First-principles data

Task: estimate the MACE-MPA-0 (machine-learned potential) result for TaBiPb2O6 (space group P4/mmm, tetragonal).
Answer: volume 15.6 Å³/atom